TiMo2V (space group #216) was studied in MACE-MPA-0 (machine-learned potential), where its ΔHf equals -0.08 eV/atom.
Within BEEF-vdW, RbHS (space group Cmcm) (+1% biaxial strain in the (001) plane) is found to have an elastic strain energy of 0.254 meV atom⁻¹ and a half-trace of the in-plane stress tensor (compression negative) of 0.215 GPa.
Within HSE06, TiFeCoGa (space group #216) is found to have a ΔHf of -0.22 eV/atom.
Within DD-r2SCANH, AgGaTe2 (space group #122) ((110) in-plane biaxial strain of +3%, no out-of-plane cell relaxation) is found to have a theoretical energy band gap of 1.07 eV. Experiment gives unstrained AgGaTe2 (chalcopyrite, I-42d) a band gap of 1.32 eV (298 K, direct).